First-principles data

At the r²SCAN+rVV10 level, C18H12Lu2O14 [P-1, No. 2] shows a Bader partial charge averaged over Lu sites of 2.32 e, a Bader partial charge averaged over H sites of 0.27 e, a Bader partial charge averaged over C sites of 0.56 e and a Bader partial charge averaged over O sites of -1.28 e.

According to r2SCAN meta-GGA, Y6Mg5Zn intermetallic [Cmmm, No. 65] has a lightness in the CIE L*a*b* color space of 78, a CIELAB a* of 2, a yellowness (b*) of 0.00 and a CIELAB chroma of 2.